Computed values

4H-ZnS, +0.75% isotropic strain within the (0001) plane; PBEsol; lattice parameter a: 3.815 Å; cell parameter along the c axis: 12.34 Å; mass per unit volume: 4.162 g/cm^3; average nearest-neighbour interatomic distance: 2.325 Å; smallest first-neighbour distance of zinc: 2.322 Å; largest Zn–ligand distance in the first coordination shell: 2.330 Å [measured: unstrained ZnS (4H, P63mc): a = 3.814, c = 12.46 Å; unstrained ZnS (phase not stated): density 4.08 g/cm³]